Computed values

V2Ga (I4/mmm) by PBEsol -> V/N 13.5 Å³/atom
YAu5As (P4/mmm) by r²SCAN -> V/N 20.2 Å³/atom
Ta2Nb3VN6 (P-6m2) by PBEsol -> V/N 10.1 Å³/atom
Al5P4As (I-4), at 1.5 GPa by r²SCAN -> V/N 20.6 Å³/atom